Calculated properties

PBEsol run on YSc₄N₅ [C2/m] finished: ΔEf = -2.02 eV per atom
LDA run on AuInSe₂ [R3m], two-dimensional structure, 1L nanosheet (remark: doubtful: it includes the strain energy of another functional's geometry) finished: ΔEf = -0.14 eV per atom
MACE-MPA-0 (machine-learned potential) run on LaTe₃ [Cmcm], two-dimensional structure, 1L nanosheet (remark: doubtful: it includes the strain energy of another functional's geometry) finished: ΔEf = -1.12 eV per atom
PBEsol+D3 run on InGaAlAs₃ [P3m1] (remark: doubtful: it includes the strain energy of another functional's geometry) finished: ΔEf = -0.27 eV per atom
PET-MAD-S 1.6 (machine-learned potential) run on Cs₂PbSnBr₆ [Fm3̄m] finished: ΔEf = -1.54 eV per atom
LDA run on In₂Al₅AsSb₆ [Cm] (remark: doubtful: it includes the strain energy of another functional's geometry) finished: ΔEf = -0.19 eV per atom
PET-OMat-S (machine-learned potential) run on NiRu [P4/mmm] finished: ΔEf = 0.17 eV per atom
SevenNet-l3i5 (machine-learned potential) run on Ru3PtO8 [Cmmm] finished: ΔEf = -0.90 eV per atom
r²SCAN+rVV10+SOC run on cubic SrCl₂ finished: ΔEf = -2.93 eV per atom [expt.: formation enthalpy = -828.4 kJ/mol (298 K)]
PBEsol run on La₃YAl₄O₁₂ [Im3̄m] finished: ΔEf = -3.37 eV per atom
PBEsol run on BaSrHfTiO₆ [F4̄3m] finished: ΔEf = -3.29 eV per atom
PET-MAD-S 1.6 (machine-learned potential) run on LaThIr₆B₄ [P6/mmm] finished: ΔEf = -0.73 eV per atom
WC run on Ta₅NbSb₂ [P4̄m2] (remark: doubtful: it includes the strain energy of another functional's geometry) finished: ΔEf = -0.16 eV per atom
SevenNet-0 (machine-learned potential) run on WMoTe₄ [Pmma] (remark: doubtful: it includes the strain energy of another functional's geometry) finished: ΔEf = -0.26 eV per atom
rSCAN run on KScSn2O6 [Pmm2] (remark: doubtful: it includes the strain energy of another functional's geometry) finished: ΔEf = -2.20 eV per atom
PBEsol run on IrNiSi₂ [Pmm2] finished: ΔEf = -0.59 eV per atom
LDA run on Ni3Ge2 [P-6m2] (remark: doubtful: it includes the strain energy of another functional's geometry) finished: ΔEf = -0.34 eV per atom
PET-OMat-S (machine-learned potential) run on Al₂GaB₃N₆ [Cm] finished: ΔEf = -0.82 eV per atom
PBEsol run on HfZrNb4C2N4 [C2/m] finished: ΔEf = -1.26 eV per atom
WC run on CSi₃ [R3m] (remark: doubtful: it includes the strain energy of another functional's geometry) finished: ΔEf = 0.27 eV per atom
PET-OMAD-S (machine-learned potential) run on SrMgCuSb₂ [P3m1] finished: ΔEf = -0.46 eV per atom
r²SCAN+SOC run on Th₂SiGe [Pmc2₁] (remark: doubtful: it includes the strain energy of another functional's geometry) finished: ΔEf = -0.77 eV per atom
PBEsol run on Mg₂Cd₃HgTe₆ [C2] finished: ΔEf = -0.48 eV per atom
MS2 run on Li₂TaNbO₆ [R3] (remark: doubtful: it includes the strain energy of another functional's geometry) finished: ΔEf = -2.66 eV per atom
SevenNet-0 (machine-learned potential) run on In₆Sb₂AsP₃ [P31m] finished: ΔEf = -0.15 eV per atom
PBEsol run on MgCuO₂ [P2₁/m] finished: ΔEf = -1.64 eV per atom
PBE run on CdSnP₂ [R3m] finished: ΔEf = -0.05 eV per atom [expt.: CdSnP2 (I-42d): formation enthalpy = -89.8 kJ/mol, or -0.233 eV/atom]
PBE+D3 run on CsSrCl₃ [Cmcm] (remark: doubtful: it includes the strain energy of another functional's geometry) finished: ΔEf = -2.64 eV per atom
PBE+D3(BJ) run on orthorhombic AgF₂, two-dimensional structure, 1L nanosheet finished: ΔEf = -0.95 eV per atom
r²SCAN+D3(BJ) run on ZnSnAsP [Cc] finished: ΔEf = -0.26 eV per atom
revPBE+D3(BJ) run on CdHg₂Te₃ [Imm2] finished: ΔEf = -0.12 eV per atom
PET-OMat-S (machine-learned potential) run on TiNbMn₃Fe [Cmc2₁] finished: ΔEf = -0.24 eV per atom